First-principles data

[ωB97X-D3(BJ)] gaseous AsMe2(OtBu), name: (tert-butoxy)dimethylarsine: As–C distance (center to ligand) = 1.944 angstrom, d(As–O) = 1.803 angstrom, C–As–C interatomic angle = 97 °, min ∠C-As-O = 94 °, largest C–As–O bond angle = 97 °